Formula	System	Method	Remark	Result
amorphous Al$_{2}$O$_{3}$ with 7.2 OH groups/nm²	surface Al atom (bonded to 4 O, and to F of the adsorbate; 1.5 Å below the adsorbate-free surface's top heavy atom) beside reacted SF4 (split into F2OS (with O from the slab, with no bond to the surface), HF (with H from the slab, with no bond to the surface) and F (on Al)), adsorbate coverage of 0.90 per nm²	PBEsol ΔSCF on r2SCAN+rVV10 geometries	its lab check passed, but had no case like this; one small patch, and a learned potential made the glass; the surface is metastable, as it has a lower form; its calibration, in a metal, may not carry over; other products may be lower	Al 2p3/2 BE (vs. E$_{vac}$ of the adsorbate-free surface, one-point calibration to experiment) 79.55 eV
bare (110) face of RuAl	surface Al atom (bonded to 6 Ru and 3 Al, and to N, C and Co of the adsorbate; 0.2 Å below the adsorbate-free surface's top heavy atom) beside intact adsorbed Co(CO)3(NO), adsorbate coverage of 1.00 per nm²	RPBE ΔSCF on r2SCAN+rVV10 geometries	its lab check passed, but had no case like this; its calibration, in a metal, may not carry over; at best metastable, as a reacted form is lower	Al 2p3/2 XPS peak position on a Fermi-referenced binding-energy scale calibrated with one measured line 72.46 eV